The (100) surface of CaZnGa3 (I4mm) (4.1 Å film) was studied in r2SCAN, where its workfunction equals 4.09 eV.
Within r2SCAN, the (110) surface of tetragonal MoNi2Zn intermetallic (No. 123) (7.4 Å thin film) is found to have a workfunction of 4.48 eV.
Within PBEsol, a neutral oxygen-site vacancy (next to 3 Zr) in monoclinic lead zirconium oxide (PbZrO3) (No. 14) (40-atom host supercell) is found to have a computed widest gap in the density of states around EF of 1.632 eV and a computed energy gap between occupied and unoccupied states of 1.147 eV.
A substitutional bismuth impurity at the antimony site (site 1 of 3) in trigonal SbTe (No. 164) (1 out of 24) was studied in HSE06+D3(BJ) (remark: doubtful: it includes the strain energy of another functional's geometry), where its energy of substitution equals -0.30 eV.
Within LDA, tetragonal TiPt9Pd2 intermetallic (No. 123) is found to have a near-Fermi-level density of states (DOS, window half-width ≈ 0.4 eV) of 1.154 states/eV per atom.
Within PBEsol, a neutral Ta-on-Al antisite in TaFe2Al (P4/mmm) (32-atom cell) (remark: doubtful) is found to have a cell spin magnetic moment of 0.305 μ_B and a max. atomic spin moment ms of 0.029 μ_B.
A neutral Ga vacancy (site 3 of 4) in Ga8NAs7 (R3) (32-atom cell, from the pure elements) was studied in PET-OMAD-S (machine-learned potential), where its ΔEf equals 1.54 eV.
Within TM, an ultrathin sheet of trigonal Hf3S2SeTe3 (No. 157) (N = 3 layers) is found to have a near-Fermi-level density of states (DOS, window half-width ≈ 0.2 eV) of 0.168 states/eV per atom.
Within LDA, orthorhombic Ir4AgCu intermetallic (No. 38) is found to have a computed band gap of 0.00 eV.
A neutral silicon-site vacancy (site 3 of 3) in monoclinic SiSn (No. 10) (Sn-rich environment, 24 atoms per supercell) was studied in r2SCAN, where its ΔEf equals 0.66 eV.
The (110) surface of AgCuAl3 (I4mm) (7.9 Å film) was studied in HSE06, where its near-Fermi-level density of states (DOS, window half-width ≈ 0.2 eV) equals 0.365 states/eV per atom.
The (001) surface of Mg2La2Sb2N (I4/mmm) (8.0 Å film) was studied in PBEsol, where its surface energy equals 0.45 J/m2.
tetragonal Hf4MoPd intermetallic (No. 123) was studied in LDA, where its near-Fermi-level density of states (DOS, window half-width ≈ 0.2 eV) equals 1.270 states/eV per atom.
A film with its surfaces parallel to the (010) planes of beryllium mercury telluride (BeHg4Te5) (roughly 9 angstroms thick, using the ordered phase's crystallographic axes, outermost tellurium atoms replaced by selenium) was studied in HSE06, where its computed band gap equals 1.36 eV.
Within rev-vdW-DF2, a substitutional lead impurity at the silver site in tetragonal SrAu2Ag2 intermetallic (No. 139) (1 out of 10) (remark: doubtful: it includes the strain energy of another functional's geometry) is found to have an energy of substitution of 0.21 eV.
The (001) surface of orthorhombic CaNiGa4 intermetallic (No. 51) (20.5 Å thin film) was studied in r2SCAN, where its surface energy equals 0.71 J/m2.
Within mTASK, the (100) surface of tetragonal Al2GaBN4 (No. 82) (4.2 Å thin film) is found to have a conduction band minimum below the vacuum level of 2.61 eV.
A neutral H interstitial in RbLi2InCl6 (R-3) (30-atom cell, from the pure elements) was studied in MACE-MPA-0 (machine-learned potential), where its ΔEf equals 1.24 eV.
Within r2SCAN, In substituting for Cd in α-Cs2CdI4 (P21/m) (1 in 4) is found to have a cell length a of 8.090 Å, a unit-cell parameter b of 8.442 Å, a cell parameter along the c axis of 11.19 Å, an average bond length at the dopant site (4 nearest neighbors) of 2.948 Å and a lattice volume change on a per-atom basis of 0.903 %.
Within DSH, beta-strontium orthosilicate is found to have a computed widest gap in the density of states around EF of 8.093 eV and a computed energy gap between occupied and unoccupied states of 8.093 eV.
Within HSE06, tetragonal B5N2P2As (No. 119) is found to have a formation energy from the elements of -0.15 eV per atom.
tetragonal CaIr4Zn8 intermetallic (No. 139) was studied in PET-OMat-S (machine-learned potential), where its formation energy from the elements equals -0.32 eV per atom.
A neutral Zr vacancy in Zr2PtPdGa2 (P-6m2) (36-atom cell) was studied in r2SCAN, where its near-Fermi-level density of states (DOS, window half-width ≈ 0.4 eV) equals 0.607 states/eV per atom.
As substituting for In in YInO3 (P63cm) (1 in 6) was studied in HSE06, where its cell length a equals 6.299 Å, its cell parameter along the c axis equals 12.26 Å, its average bond length at the dopant site (5 nearest neighbors) equals 2.110 Å and its lattice volume change on a per-atom basis equals 0.234 %.
Within r2SCAN, a neutral strontium-site vacancy in orthorhombic strontium copper fluoride (Sr2CuF6) (No. 64) (36-atom host supercell) is found to have a computed widest gap in the density of states around EF of 4.272 eV and a computed energy gap between occupied and unoccupied states of 0.000 eV.
Within r2SCAN, a substitutional cadmium impurity at the zinc site in tetragonal palladium zinc phosphide (Pd8Zn2P) (No. 123) (1 out of 8) is found to have a cell length a of 3.886 Å, a cell parameter along the c axis of 10.77 Å, an average bond length at the dopant site (12 nearest neighbors) of 2.816 Å and a lattice volume change on a per-atom basis of 0.837 %.
Within PBEsol, the (001) surface of HgPb2Br4 (C2/m) (7.2 Å film) is found to have a surface energy of 0.16 J/m2.
Within r2SCAN, a neutral sulfur-site vacancy (next to 1 Hg and 3 Zn) in trigonal magnesium mercury zinc sulfide (Mg2HgZnS4) (No. 156) (32-atom cell, μi = μi(pure element)) is found to have a ΔEf of 2.33 eV.
Within r²SCAN+rVV10, the (10-10) surface of hexagonal magnesium copper phosphide (MgCuP) (No. 186) (10.2 Å thin film) is found to have a surface energy of 1.22 J/m2.
orthorhombic In6NPSb4 (No. 25) was studied in AM05, where its near-Fermi-level density of states (DOS, window half-width ≈ 0.4 eV) equals 0.121 states/eV per atom.
Within r²SCAN+SOC, hexagonal lanthanum copper zinc silicide (La2CuZnSi2) (No. 187) (remark: doubtful: it includes the strain energy of another functional's geometry) is found to have a formation energy from the elements of -0.69 eV per atom.
Ge substituting for Al (site 2 of 3) in Al2S3 (R-3) (1 in 16) was studied in PBEsol, where its energy of substitution equals 2.78 eV.